Crystal; Space group; System; Theory; Remark; Computed bandgap [eV]; experiment
CdHg3S4; R3m, rhombohedral; under an applied pressure of 0.5 GPa; r²SCAN+rVV10; doubtful: the gap is so narrow that the bands may be crossed or inverted; 0.1; -
Ge2STe; Pmn2_1, orthorhombic; -; LDA; -; 0.4; -
BaBi2S4; R-3m, rhombohedral; -; HSE06; -; 1.7; -
BiInO2Y6; Fm-3m, cubic; under uniaxial strain of +1% in the [110] direction, other dimensions fixed; HSE06; -; 0.0; -
Nb6PdRh; Pm-3; -; LDA (VWN); -; 0.0; -
CoIn2Zr6; P-62m, hexagonal; -; PBEsol; -; 0.0; -
Al5N2PSb2; Imm2, orthorhombic; -; HSE06; -; 0.0; -
GeO3Zn; R-3, rhombohedral; keeping the ZnSnO3 lattice; HSE06; -; 2.8; -
tetragonal SrHfO3; I4/mcm; +4.5% biaxial strain in the (100) plane, other dimensions held; HSE06; -; 5.2; unstrained SrHfO3 (cubic perovskite, Pm-3m): band gap = 6.1 eV
Mg2SeTe; P3m1, trigonal; (0001) in-plane biaxial strain of -1%; BLYP+D3(BJ); -; 2.1; -
O5Sc2Sr2; C2/m, monoclinic; under an applied pressure of 10 GPa; GW (G0W0@r²SCAN); -; 5.1; -
CSi5; Imm2, orthorhombic; under an applied pressure of 3 GPa; PBEsol; -; 0.0; -